- Al (Fm-3m), Mn-F pair (Mn on Al's site and F off-centre on a vacant Al site), 108-site supercell, 3.41 Å apart, on lattice sites 3.99 Å apart, sharing 2 host neighbours, F beside 3 Al: PBEsol on rescaled r²SCAN geometries (remark: the same calculation in r2SCAN missed its lab check on indium's pairs in Cu and Ag; may include binding to the vacancy beside F; may not be converged with the k-mesh) binding energy (positive for attraction) 0.085 eV
- ordered Mg0.125Zn0.875Se (F-43m), Si_Se, ordered alloy, 16e, Zn×4 at 2.47 Å on average: r²SCAN with HSE06 band edges (remark: a further charge may be stable) minimum stable charge state -2 e
- clean Co(0001), surface Co atom (bonded to 9 Co, and to Cl of the adsorbate; 0.1 Å above the adsorbate-free surface's top heavy atom; one of 4 alike) beside intact adsorbed MoOCl4, adsorption density 1.19 nm⁻²: r²SCAN ΔSCF on r²SCAN+rVV10 geometries (remark: its lab check passed, but had no case like this; its calibration, in a metal, may not carry over; at best metastable, as a reacted form is lower; about the mean of a spin-split line) Co 2p3/2 core-level binding energy (CLBE, Fermi-level reference, aligned to one measured peak) 778.28 eV
- (101)-oriented α-cristobalite SiO2 with surface concentrations of 2.4 × 10¹⁴ OSi(CH3)3/cm² and 2.4 × 10¹⁴ OH/cm², N atom (in a molecule with no bond to the surface; bonded to N and C) of intact adsorbed benzotriazole, adsorption density 0.61 nm⁻²: PBEsol ΔSCF on r²SCAN+rVV10 geometries (remark: its lab check passed, but had no case like this; one of several forms of this termination) N 1s BE (vs. E_vac of the adsorbate-free surface, one-point calibration to experiment) 404.58 eV
- 3C-SiC, Cu_Si, polytype: 3C, defect charge: 0, total spin: 3/2, approx. defect point group: Td: HSE total spin population on the C atoms 2.18 electrons, total spin population on the Cu atoms 0.67 electrons, total spin population on the Si atoms 0.15 electrons
- monoclinic HfO2 (P21/c), S on O's site next to Ti on Hf's site, charge -1, spin 1/2, on the O site with 3 Hf at a mean 2.08 Å, about C1 symmetry, nucleus: Hf with 6 O at 2.04 to 2.29 Å and 1 S at 2.49 Å, 3.95 Å from the atom with the most spin: PBEsol on HSE06 geometries (remark: hardly checked against measurements for such a metal; the isotropic part lacks core polarization) ¹⁷⁷Hf Fermi contact hyperfine interaction 8.53 MHz, ¹⁷⁷Hf anisotropic hyperfine parameter b (A∥ = a + 2b) 0.67 MHz
- 3C-SiC (F-43m) with Zn on 1.56% of the C sites (7.6×10²⁰ cm⁻³), periodic array of neutral dopants, at the undoped r2SCAN lattice, no spin-orbit coupling: TASK on r²SCAN geometries (remark: not checked against measurements) host-core-aligned shift of the valence band maximum (VBM) with doping -0.103 eV, spectral weight retained by the valence band edge 86 %, VBM weight on Zn 0.5 %, energy of the minority-spin valence band edge relative to the majority-spin edge 0.021 eV, doping-induced conduction band edge shift (aligned at the host cores) 0.039 eV, retained spectral weight at the conduction band minimum (CBM) 97 %
- HfF4(100) slab with one more HfF4 unit, ligand transfer F* + Sn(acac)2 → acac* + SnF(acac), which hands acac to the added Hf atom (originally bonded to 6 F), simulation cell with a 1.52 nm² cross-section parallel to the surface: HSE06-D3(BJ)//r²SCAN+rVV10 (remark: not checked against measurements) adsorption energy before reaction (negative if bound) -1.64 eV, E_rxn, isolated reactants to isolated products -1.14 eV, ΔE_rxn (separated reactants → adsorbed products, before desorption) -2.54 eV, desorption energy (E_des) of the gas-phase product 1.40 eV, reaction energy with the surface in its lowest-energy configuration found, separated reactants to separated products -1.35 eV
- C-type Y2O3, interstitial vanadium diffusion, path: the lowest for long-range travel, charge +2: HSE (remark: the supercell may bias an open shell's anisotropy; not checked against measurements) lowest slope of migration energy vs. tensile biaxial strain in the (001) plane among hop orientations -79 meV/%, strain derivative of the migration barrier for biaxial strain in the (001) plane (tensile positive), maximum over orientations -4 meV/%, lower limit over orientations of the slope of hopping barrier versus tensile strain, uniaxial loading along [110] -85 meV/%, max. dE_m/dε over orientations (uniaxial stress ∥ [110], tensile ε > 0) 63 meV/%
- rearranged, initially bare monoclinic ZrO2(001) surface at an adsorbed HBr coverage of 2.8 nm⁻², removal of one surface atom as H2O(g), simulation cell with a 1.07 nm² cross-section parallel to the surface: HSE06//r²SCAN+rVV10 (remark: not checked against measurements; a rebuilt layer, which a real surface needn't reach; an upper bound) E_removal (easiest site found, any ligands from the surface) 1.68 eV
- gaseous AsMe2(SiMe3), name: dimethyl(trimethylsilyl)arsine: binary-encounter-Bethe (BEB) theory on G0W0 levels//ωB97X-D3(BJ) (remark: not checked against measurements) incident electron energy at maximum ionization cross section 65 eV
- gaseous Mo((CH3)3CNH)Br3: PW6B95-D3(BJ)//ωB97X-D3(BJ) (remark: the singlet is spin-contaminated, so the true gap may be twice this) ΔE_ST (singlet minus triplet) 27.6 kJ mol⁻¹